Calculated properties

[rev-vdW-DF2] Ta3PbS6 (P6_3/mcm): near-Fermi-level density of states (DOS, window half-width ≈ 0.4 eV) = 0.317 states/eV per atom
[HSE06] NbPt9Ga2 (P4/mmm), silicon replacing gallium, 1 in 4: near-Fermi-level density of states (DOS, window half-width ≈ 0.4 eV) = 0.265 states/eV per atom